Calculated properties

| Formula | Symmetry | Functional | Result |
|---|---|---|---|
| Ag₆ZnSn | No. 38 | r²SCAN | elastic constant C11 112 GPa; elastic constant C12 83.2 GPa; elastic constant C13 85.2 GPa; elastic constant C22 104 GPa; elastic constant C23 94.2 GPa; elastic constant C33 106 GPa |
| LiBaBO3 | P21/c | r²SCAN | elastic constant C46 9.0 GPa |
| La₈Sb₃As₃ | No. 5 | r2SCAN+rVV10 | elastic constant C46 -2.3 GPa |
| Sr₂AuIn₂ | No. 12 | r²SCAN | elastic constant C44 23.4 GPa; elastic constant C55 15.3 GPa; elastic constant C66 14.5 GPa; elastic constant C15 -1.7 GPa; elastic constant C25 7.2 GPa; elastic constant C35 -3.6 GPa |
| AgIn₅Se₄S₄ | No. 111 | r2SCAN+rVV10 | elastic constant C11 50.3 GPa; elastic constant C12 35.6 GPa; elastic constant C13 25.9 GPa; elastic constant C33 40.0 GPa; elastic constant C44 18.5 GPa; elastic constant C66 28.7 GPa |
| Ag3SF2 | Immm | r²SCAN | elastic constant C11 91.4 GPa; elastic constant C12 62.2 GPa; elastic constant C13 70.0 GPa; elastic constant C22 124 GPa; elastic constant C23 65.8 GPa; elastic constant C33 83.6 GPa |
| Sr₂Rh₄PtB₄ | No. 69 | r²SCAN | elastic constant C11 340 GPa; elastic constant C12 90.2 GPa; elastic constant C13 93.2 GPa; elastic constant C22 244 GPa; elastic constant C23 112 GPa; elastic constant C33 350 GPa |
| LuPd₂Si₂ | No. 139 | r²SCAN | elastic constant C11 205 GPa; elastic constant C12 84.2 GPa; elastic constant C13 130 GPa; elastic constant C33 239 GPa; elastic constant C44 65.2 GPa; elastic constant C66 43.0 GPa |